Simulation summary

GGA-PBE run on alpha-Eu2GeS4 finished: density = 4.80 g/cm³, energy above competing phases = 28 meV/atom, cohesive energy = 4.22 eV/atom; vs measured: density 4.889 g/cm³ (α, monoclinic, 298 K, calculated from X-ray cell)
r2SCAN+rVV10 run on NaPbBrF2 (space group I4mm, #107) finished: magnetic moment = 0.00 μB per atom